r2SCAN gives Ra₂UO₃N [Immm] a formation energy from the elements of -2.75 eV atom⁻¹.
r2SCAN gives ordered Ba₂.₅Sr₀.₅Ag₂ [C2/m] a calculated E_gap of 0.00 eV.
r2SCAN+rVV10 gives MgS₂O₆F₂ [P3̄] a shear modulus G of 18.6 GPa, a Young's modulus of 43.8 GPa, a lateral contraction ratio ν of 0.18, a density of 2.58 g/cc, a bulk modulus of elasticity of 22.2 GPa and an A^U of 1.7.
r2SCAN+U predicts that Ba₂FePtO₆ [R3̄m] has a resistivity × MFP, worst axis of 195 ×10⁻¹⁶ Ω m² and a transport spin polarization of -100 %.
r2SCAN gives IrPtAl₂ [Cmmm] a 11 component of the elastic stiffness tensor in Voigt notation of 454 GPa, a 12 component of the elastic stiffness tensor in Voigt notation of 165 GPa, a 13 component of the elastic stiffness tensor in Voigt notation of 93.6 GPa, a 22 component of the elastic stiffness tensor in Voigt notation of 301 GPa, a 23 component of the elastic stiffness tensor in Voigt notation of 198 GPa and a 33 component of the elastic stiffness tensor in Voigt notation of 391 GPa.
r2SCAN+rVV10 predicts that C₇H₅ClO₃ [P2₁/c] has a calculated direct gap Eg^dir of 2.94 eV.
r2SCAN gives Nb₄AuAl [Cmmm] an electronic density of states at the Fermi level N(EF) of 0.77 per eV per atom.
r2SCAN predicts that Zr₅C₃N₂ [R3̄m] has an average interband ε₂ between 800 and 2500 nm of 8.9.
r2SCAN+rVV10 predicts that K₂CdZr(C₂O₄)₄·8H₂O [I4̄] has a Bader volume averaged over K sites of 19.3 Å³, a Bader volume averaged over Cd sites of 13.6 Å³, a Bader volume averaged over Zr sites of 9.8 Å³, a Bader volume averaged over H sites of 2.0 Å³, a Bader volume averaged over C sites of 5.4 Å³ and a Bader volume averaged over O sites of 16.9 Å³.
r2SCAN gives Sc₅SeS₅ [C2/m] an interband part of Im ε(ω) at a photon energy of 3 eV of 1.3 and an interband part of Im ε(ω) at a photon energy of 5 eV of 6.7.
HSE06 predicts that Sr2Fe2OS2F2 [I4/mmm] has a calculated E_gap of 3.03 eV.
r2SCAN+rVV10 gives Rb₂Ni₂UTe₄ [P1̄] a DOS effective mass md* of the conduction band of 4.4 mₑ, a conduction band effective density of states Nc at 300 K of 2.3e+20 cm^-3, a ΔE to next CB (same spin) of 0.04 eV, a hole effective mass of 1.6 mₑ, a mh* (DOS) of 4.6 mₑ and a 300 K effective density of valence-band states NV of 2.4e+20 cm^-3.
r2SCAN+rVV10 predicts that K₃La₂USe₆ [C2/m] has a magnitude of the U spin magnetic moment with spin-orbit coupling of 2.54 μ_B.
r2SCAN predicts that Pd₈GaGe₂ [C2/m] has a resistivity × MFP, worst axis of 16.3 ×10⁻¹⁶ Ω m².
r2SCAN predicts that RhIrGe2 [Pmn21] has a reflectance (λ = 450 nm) of 48 %, a reflectance (λ = 550 nm) of 46 %, a reflectance (λ = 633 nm) of 47 % and a reflectance (λ = 650 nm) of 46 %.
r2SCAN gives Li₂CrVS₄ [C2/m] a hole effective mass along [010] of 1.1 mₑ, a hole mass 26° off the bc-plane normal of 3.1 mₑ and a hole effective mass at 19° from [101̄] of 24 mₑ.